Calculated properties

| crystal | space group | method | result | observed |
|---|---|---|---|---|
| tetragonal CaCo₂B₂ | No. 139 | DFT (r2SCAN) | fraction of incident solar radiation absorbed by a flat surface 53 %; plasmonic quality factor −ε_1/ε_2 at 633 nm 0.00; reflectivity R(λ = 633 nm) 44 %; difference in %R between polarizations (λ = 633 nm) 19 points; ω_p,mid/ω_p,max (principal values) 1 | - |
| BaPt2Ge2 | P4/nmm | r²SCAN+rVV10 | fraction of incident solar radiation absorbed by a flat surface 38 %; ω_p,mid/ω_p,max (principal values) 1; mean absorption cross section per unit volume of a small sphere in water at wavelengths from 400 to 700 nm 27.9 μm² per μm³ | - |
| monoclinic TlBa₂TaO₆ | No. 12 | DFT (r2SCAN) | formation energy per atom -2.68 eV/atom | - |
| cubic MgPtP | No. 216 | DFT (r2SCAN) | fraction of incident solar radiation absorbed by a flat surface 43 %; plasmonic quality factor −ε_1/ε_2 at 532 nm 0.00; reflectivity R(λ = 532 nm) 26 %; visible light transmission (VLT) at 10 nm film thickness 62 %; difference in %R between polarizations (λ = 532 nm) 0 points | - |
| CuNi2FeO4 | Cmmm | r²SCAN+U | density 6.56 g/cc; E_hull (compound itself excluded from the hull) 130 meV atom⁻¹; electronic density of states at the Fermi level N(E_F) 0.04 per eV per atom | - |
| tetragonal ordered Hg₀.₅Zn₀.₅I₂ | No. 115 | rev-vdW-DF2 | formation energy per atom -0.40 eV/atom | - |
| Ni4BeB4 | P-4m2 | DFT (r2SCAN) | formation energy per atom -0.20 eV/atom | - |
| Ga2Te3 | Cc | DFT (r2SCAN) | net spin moment 0.00 μB per atom | - |
| lenaite (AgFeS₂) | - | DFT (r2SCAN) | density 4.55 g/cc; E_hull (compound itself excluded from the hull) -30 meV atom⁻¹; atomization energy per atom 3.80 eV/atom | density = 4.53 g/cm³ (chalcopyrite) |
| cubic SrRhH₃ | No. 221 | DFT (r2SCAN) | logarithmic average phonon frequency ω_log in r2SCAN 76.5 meV; r2SCAN-calculated λ × mean-squared phonon energy 2178 meV² | - |
| tetragonal CaBeAl₃ | No. 107 | DFT (r2SCAN) | volume 18.3 Å³/atom | - |
| fergusonite YNbO₄ | No. 15 | DFT (r2SCAN) | frequency of the highest optical mode at q = 0 neglecting LO–TO splitting 811 1/cm; frequency of the most intense Raman mode in the 120–400 cm⁻¹ range 325 1/cm; scattering efficiency S of the strongest band at Raman shifts from 120 to 400 cm⁻¹ 264.2 10⁻⁹ per cm and steradian; differential Raman cross-section per unit volume summed over all non-LO lines between 120 and 400 cm⁻¹ 749.4 10⁻⁹ per cm and steradian; peak area of the strongest Raman mode in the 120–400 cm⁻¹ region normalized to the area of the entire spectrum 21 % | highest zone-centre phonon = 815 cm⁻¹ (M fergusonite (monoclinic), powder, Raman-active modes only, Raman spectroscopy) |
| rhombohedral AlBN₂ | No. 166 | DFT (r2SCAN) | effective mass of electrons 0.72 m₀ | - |
| BN | F-43m | G0W0 from r²SCAN (without spin-orbit coupling, for such light atoms) | theoretical direct QP gap (G₀W₀+SOC) 11.57 eV; theoretical difference between the direct and fundamental band gaps (G0W0+SOC) 4.97 eV | - |
| cubic Y₂PtCu | No. 225 | r²SCAN, for the best-conducting or the mean polarisation | lowest plasmon energy for the electric field along the most conductive direction or averaged over directions 10.77 eV | - |
| tetragonal YPt₂In₇ | No. 139 | DFT (r2SCAN) | width of the photon-energy interval showing hyperbolic behaviour 0.00 eV; CIELAB chroma 5; CIE 1976 lightness (L*) 83; red–green coordinate a* -1; yellowness (b*) 5; plasma energy (minimum over polarisation directions) 4.36 eV | - |